With TASK, we obtain for Br substituting for Se (site 4 of 4) in Pt5PdSe12 [C2/m] (1 in 24) an average DOS within approximately ±0.4 eV of the Fermi level of 0.146 states/eV per atom.
Calculations on the (100) Tl$_2$MnSnTe$_4$ surface [I-42m, tetragonal] (4.2 Å film) with DFT (PBEsol) (remark: not the ground state) yield an electron affinity (EA) of 4.63 eV.
Calculations on a (100)-oriented film of LaZnGa$_3$ (about 9 Å thick, with In for the outermost Ga) with DFT (PBEsol) (remark: doubtful) yield an average DOS within approximately ±0.2 eV of the Fermi level of 0.380 states/eV per atom.
Calculations on a neutral native S interstitial in TiSn$_3$S$_4$Se$_4$ [Pm, monoclinic] (24-atom cell, from the pure elements) with r2SCAN+D3(BJ) yield a formation energy of 0.71 eV.
With HSE06+D3(BJ), we obtain for a Sn-on-Bi substitution in SrBi$_2$S$_4$ [R-3m, rhombohedral] (1 in 8) (remark: doubtful) a theoretical largest energy gap near the Fermi level of 0.551 eV.
Calculations on MnCoFe$_4$Pt$_2$Pd$_2$Ni$_2$ [Pm, monoclinic] with hybrid DFT (HSE06) (remark: doubtful: it includes the strain energy of another functional's geometry) yield a formation energy of -0.22 eV atom⁻¹.
Calculations on ordered Ta$_{0.25}$Nb$_{0.75}$S$_2$ [R3m, rhombohedral] with PET-OMat-S (machine-learned potential) (remark: doubtful: it includes the strain energy of another functional's geometry) yield a ΔE$_{mix}$ vs. R3m TaS$_2$ and R3m NbS$_2$ of 1.283 meV atom⁻¹.
Calculations on SrCr$_2$P$_2$ [I4/mmm, tetragonal] with PBEsol+DMFT yield a largest long-lived d-shell local moment in the paramagnetic state of 1.184 Bohr magnetons and a largest equal-time local magnetic moment of any d shell of 2.274 Bohr magnetons.
Calculations on a neutral Nb-on-Al antisite (next to 8 Al, 1 Nb, 1 Ti and 2 W) in TiNb2WAl12 [Cmm2] (48-atom cell) with DFT (r2SCAN) yield a mean outward relaxation of the nearest neighbours around the defect of 0.021 Å and a largest displacement of a host atom of 0.076 Å.
Calculations on LiSc2NbO6 [R3] with HISS yield a theoretical largest energy gap near the Fermi level of 6.345 eV and a theoretical occupied-unoccupied gap of 6.345 eV.
With DFT (r2SCAN), we obtain for 1T-hafnium(IV) telluride [P-3m1, trigonal] (remark: doubtful: it includes the strain energy of another functional's geometry) a formation energy of -0.99 eV atom⁻¹.
Calculations on the (010) MgSbSe$_2$I surface [C2/m, monoclinic] (8.1 Å film) with hybrid DFT (HSE06) yield an electron affinity (EA) of 3.84 eV.
With HISS, we obtain for the neutral vacancy in fcc zirconium (27-atom cell, from the pure elements) (remark: doubtful: it includes the strain energy of another functional's geometry) a formation energy of 2.25 eV. Experiment gives Zr (β (bcc), Im-3m) a vacancy formation energy of 1.75 eV.
Calculations on the (100) SrMg$_2$Rh$_2$ surface [P4/mbm, tetragonal] (11.6 Å film) with optB88-vdW yield an average DOS within approximately ±0.2 eV of the Fermi level of 0.589 states/eV per atom.
Calculations on the (10-10) Mg$_5$Bi surface [P-62m, hexagonal] (19.2 Å film) with AM05 yield an average DOS within approximately ±0.2 eV of the Fermi level of 0.492 states/eV per atom.
With PBEsol+DMFT, we obtain for a (110)-oriented film of Ti$_2$VSn (about 12 Å thick (on the ordered crystal's own axes), with Si for the outermost Sn) a theoretical band gap of 0.00 eV.
Calculations on the (10-10) D019 WIr$_3$ surface [P6$_3$/mmc, hexagonal] (9.5 Å film) with hybrid DFT (HSE06) (remark: doubtful: it includes the strain energy of another functional's geometry) yield an E$_{surf}$ of 3.32 J/m2.
Calculations on the (100) Ba$_2$InO$_3$Br surface [P4/nmm, tetragonal] (6.4 Å film) with N12-SX yield a theoretical band gap of 2.46 eV.
Calculations on a Sb-on-Si substitution in SrCu$_2$SiS$_4$ [I-42m, tetragonal] (1 in 4) with hybrid DFT (HSE06) yield a theoretical largest energy gap near the Fermi level of 1.630 eV and a theoretical occupied-unoccupied gap of 0.000 eV. Experimentally, undoped SrCu2SiS4 (trigonal) has a band gap of 3.04 eV.
With DFT (LDA), we obtain for iridium(IV) fluoride [Fdd2, orthorhombic] (remark: doubtful: the smearing may have much effect on the result) a spin polarization around the Fermi energy of -39.52 % and a largest atomic spin magnetic moment of 0.467 Bohr magnetons.
Calculations on AgSeO3 [P2_1/m, No. 11] with rVV10 yield a lowest Γ-point phonon frequency excluding acoustic modes (imaginary reported as negative) of 29.41 1/cm.
With optB88-vdW, we obtain for the (110) nickel(II) molybdate surface [Cmcm, orthorhombic] (4.7 Å film) an IP of 6.93 eV.
With DFT (r2SCAN), we obtain for a Hg-on-Al substitution in double perovskite strontium aluminum tantalate (1 in 4) (remark: doubtful) a theoretical largest energy gap near the Fermi level of 2.804 eV.
With r2SCAN+SOC, we obtain for an Ag-on-Rh substitution in IrRhIn$_2$ [P4/mmm, tetragonal] (1 in 8) an average DOS within approximately ±0.4 eV of the Fermi level of 0.422 states/eV per atom.